formula & symmetry & case & functional & remark & principal ¹⁴N hyperfine value (smallest in size) [MHz] & principal ¹⁴N hyperfine value (middle in size) [MHz] & principal ¹⁴N hyperfine value (largest in size) [MHz] & core-polarization part of the isotropic ¹⁴N hyperfine coupling [MHz] \\
\hline
wurtzite AlN & No. 186 & Be–Si defect pair (Be_{Al}–Si_{Al}), charge +1, spin 1/2, about Cs symmetry, nucleus: N with 3 Al at 1.89 Å, with the most spin & HSE & - & -13.7 & -13.7 & 92.5 & -35.1 \\
wurtzite GaN & - & Cd–Ga defect pair (Cd_{Ga}–Gaᵢ), charge +1, spin 1/2, about Cs symmetry, nucleus: N with 4 Ga at 1.94 to 1.95 Å, 5.01 Å from the atom with the most spin, mean of 2 alike & HSE & this charge is never the stable one & 3.76 & 3.76 & 4.97 & -0.32 \\